First-principles data

crystal	case	functional	remark	result
Si substituting for Ti at the coincidence interface of C54 TiSi2(001) with N-terminated wurtzite AlN(000-1)	substituting on the most compressed Ti site, one antisite atom per 0.79 nm², matched at 4:9 surface cells, rotated by 0.1°, AlN strained by 2.5% and 1.9%, with a the shortest axis and c the longest	r2SCAN	not checked against measurements; an idealized interface, with no sites tried inside the AlN	E_seg relative to a substitutional site in bulk TiSi2 (negative if bound) -2.92 eV
cobalt substituted on a Si site at the CSL interface between C54-type TiSi2(001) and Ti-terminated TiN(111)	interfacial area of 1.38 nm² per solute, 7:19 surface-cell matching, rotated 4.2°, strains of -3.1% and -3.6% applied to TiN, a the shortest and c the longest lattice axis	RPBE	not checked against measurements; an idealized interface, with no sites tried inside the TiN; may depend strongly on the coverage; the host has moments that may be an artifact; the interface was relaxed in a higher electronic state; the solute relaxes over 1 Å off that site	E_seg,min (from a substitutional site in bulk TiSi2, negative if bound) -1.69 eV
Si→P substitution at the coincident-site-lattice interface of C54 TiSi2(001) and two-layer graphene	coverage one atom per 0.59 nm², 1:4 matching of surface cells, rotation 0.1°, graphene strain -2.8% and -3.4%, lattice setting a ≤ b ≤ c	rev-vdW-DF2	not checked against measurements; an idealized interface, with no sites tried inside the graphene	E_seg,min (from a substitutional site in bulk TiSi2, negative if bound) -0.56 eV
Ru incorporated on the Ti sublattice where C54-type TiSi2(001) coherently joins O-terminated low-quartz SiO2(0001)	interfacial area of 0.59 nm² per solute, 1:1 surface-cell matching, rotated 0.1°, strains of -2.9% and -3.4% applied to SiO2, a the shortest and c the longest lattice axis	r2SCAN	not checked against measurements; an idealized interface, with no sites tried inside the SiO2	E_seg,min (from a substitutional site in bulk TiSi2, negative if bound) -0.43 eV
substitutional Ta on Si sites at the (131) twin boundary of C54-TiSi2	on the Si site 2.7 Å from the boundary plane, 1 solute atom per 0.73 nm², a < b < c setting	r2SCAN	not checked against measurements	E_seg relative to a substitutional site in bulk TiSi2 (negative if bound) -0.30 eV
Al substituting for Si at the coincidence interface of C54 TiSi2(001) with bcc Ta(110)	one solute atom per 1.18 nm², matched at 6:15 surface cells, rotated by 10.7°, Ta strained by 1.6% and 0.2%, with a the shortest axis and c the longest	RPBE	not checked against measurements; an idealized interface, with no sites tried inside the Ta	E_seg,min (from a substitutional site in bulk TiSi2, negative if bound) -0.63 eV